HfTi₃Mo₄C₈ (P2/m, #10) was studied in r²SCAN, where its unit-cell parameter a equals 5.334 Å, its b-axis length equals 6.168 Å and its c-axis length equals 5.389 Å.
The (110) surface of V₈Au (I4/mmm, #139) (12.5 Å thick layer) was studied in PBEsol, where its electron work function equals 4.75 eV.
A neutral Ir-on-Ag antisite (site 2 of 3) in Sc6IrAg5 (C2/m) (36-atom cell, from the pure elements) was studied in r²SCAN, where its defect formation energy equals -1.76 eV.
The (010) surface of YbBr₂ (Pnnm, #58) (10.2 Å thick layer) was studied in TASK (remark: 4f levels left out), where its CBM depth below vacuum equals 1.01 eV.
Within HSE06@PBE, RuSe₂ (Pa3̄, #205) is found to have a calculated energy band gap of 1.17 eV. Experimentally, it has a band gap of 0.9 eV.
ScHf₃Te₈ (C2/m, #12) was studied in rVV10 (remark: without LO-TO splitting), where its top zone-centre optical mode equals 211 cm-1.
Neutral V_Pd (next to 10 Co and 2 Pd) in Co₅Pd₃ (I4/mmm, #139) (cell size N_atoms = 32) was studied in PBEsol, where its density of electronic states g(E) within roughly 0.4 eV on either side of the Fermi level equals 1.165 states/eV per atom, its spin polarisation of the electronic states near the Fermi level equals -72.36 %, its total magnetization of the cell equals 39.68 Bohr magnetons and its maximum site-projected spin moment equals 1.882 Bohr magnetons.
Within rev-vdW-DF2, a 2D slab of HfSnS₄ (P2₁/m, #11) (1 monolayer) is found to have a CBM depth below vacuum of 5.45 eV.
Ni₇Au₂ (P3̄1m, #162) was studied in PBEsol+DMFT, where its maximum long-time d-shell magnetic moment in the paramagnetic phase equals 0.401 Bohr magnetons and its largest instantaneous d-shell magnetic moment equals 1.036 Bohr magnetons.
Sc₃C₂ (P3̄m1, #164) was studied in r²SCAN, where its unit-cell parameter a equals 3.366 Å and its c-axis length equals 8.479 Å.
The (100) surface of Rb₂NiCl₅ (I4mm, #107) (17.6 Å thick layer) was studied in HSE06, where its maximum site-projected spin moment equals 0.974 Bohr magnetons.
MgPb₃S₂Se₂ (R3̄m, #166) was studied in MS1, where its electron band mass equals 0.27 m_e.